Simulation summary

* Rh2GeAs (Pmn21): r2SCAN shear modulus of elasticity 84 GPa, elastic modulus (E) 219 GPa
* NbMoNi3Si (R3m): r2SCAN shear modulus of elasticity 131 GPa, elastic modulus (E) 332 GPa
* trigonal Hf₂RbScSe₆ (P3̄1m, #162): r2SCAN+rVV10 shear modulus of elasticity 15 GPa, elastic modulus (E) 38 GPa
* tetragonal F₁₂LiMg₄Rh (I4₁md, #109): r2SCAN shear modulus of elasticity 44 GPa, elastic modulus (E) 114 GPa
* B2 OsZr: r2SCAN shear modulus of elasticity 110 GPa, elastic modulus (E) 283 GPa
* Cd31CmPTe23S8 (Cm): r2SCAN shear modulus of elasticity 14 GPa, elastic modulus (E) 38 GPa
* rhombohedral I₁₂NaOsSc₆ (R3̄, #148): r2SCAN shear modulus of elasticity 11 GPa, elastic modulus (E) 28 GPa
* tetragonal AlLaMgN₄Si (I4̄, #82): r2SCAN shear modulus of elasticity 76 GPa, elastic modulus (E) 196 GPa
* Ir3Ge2 (P-3m1): r2SCAN shear modulus of elasticity 75 GPa, elastic modulus (E) 202 GPa
* K8Hg2In5VTe16 (Cmm2): r2SCAN+rVV10 shear modulus of elasticity 12 GPa, elastic modulus (E) 30 GPa
* orthorhombic Mg₂₂SnTe₂₄ (Amm2, #38): r2SCAN+rVV10 shear modulus of elasticity 13 GPa, elastic modulus (E) 34 GPa
* tetragonal Bi₂Mg₅Te₂ (P4₂/nmc, #137): r2SCAN+rVV10 shear modulus of elasticity 16 GPa, elastic modulus (E) 41 GPa
* orthorhombic RuSi₂ (Cmce, #64): r2SCAN shear modulus of elasticity 123 GPa, elastic modulus (E) 306 GPa
* monoclinic Ge₁₆OsRh₃₁ (Pm, #6): r2SCAN shear modulus of elasticity 64 GPa, elastic modulus (E) 174 GPa
* monoclinic F₂OSn (C2/c, #15): r2SCAN+rVV10 shear modulus of elasticity 43 GPa, elastic modulus (E) 101 GPa
* cubic Co₃Mn (Fm3̄m, #225): r2SCAN shear modulus of elasticity 103 GPa, elastic modulus (E) 260 GPa
* CaSnN2 (R-3m): r2SCAN shear modulus of elasticity 103 GPa, elastic modulus (E) 254 GPa
* tetragonal BaMg₂Si₂ (I4/mmm, #139): r2SCAN shear modulus of elasticity 45 GPa, elastic modulus (E) 106 GPa
* monoclinic EuO₄₈V₁₆Zn₇ (C2/m, #12): r2SCAN shear modulus of elasticity 39 GPa, elastic modulus (E) 98 GPa
* orthorhombic CaNb₂O₄ (Cmm2, #35): r2SCAN shear modulus of elasticity 88 GPa, elastic modulus (E) 224 GPa
* rhombohedral CScTa (R3̄m, #166): r2SCAN shear modulus of elasticity 55 GPa, elastic modulus (E) 145 GPa
* NaYAg2 (P4/nmm): r2SCAN+rVV10 shear modulus of elasticity 17 GPa, elastic modulus (E) 42 GPa
* Al12Ge (R-3): r2SCAN shear modulus of elasticity 36 GPa, elastic modulus (E) 94 GPa
* Al2Si2O7 (P21/c): r2SCAN shear modulus of elasticity 122 GPa, elastic modulus (E) 300 GPa